SrNi2F6 [I-42m, No. 121]; DFT-r2SCAN; maximum magnetic moment on an individual atom 1.68 μ_B; magnetisation μ_0M 0.00 T; E(lowest non-FM order) − E(FM) -100.7 meV per magnetic atom
CeLuNp2O6 [R3, No. 146]; DFT-r2SCAN; maximum magnetic moment on an individual atom 3.29 μ_B; magnetisation μ_0M 0.00 T; E(lowest non-FM order) − E(FM) -9 meV per magnetic atom
cubic SrMn7O12; DFT-r2SCAN; maximum magnetic moment on an individual atom 3.37 μ_B; magnetisation μ_0M 1.56 T; magnitude of the spin polarisation of the Fermi-level density of states 100 %
MgCrO3 [P-1, No. 2]; r2SCAN+U (remark: the magnetic order is undecided); maximum magnetic moment on an individual atom 1.68 μ_B; magnetisation μ_0M 0.48 T; E(lowest non-FM order) − E(FM) 1 meV per magnetic atom